| Compound | Space group | Theory | Remark | Mixing enthalpy with respect to Fm3̄m CaF₂ and Fm3̄m SrF₂ [meV/atom] |
|---|---|---|---|---|
| cubic Ca3 F8 Sr1 | Pm3̄m | PW91 | doubtful: it includes the strain energy of another functional's geometry | 11.70 |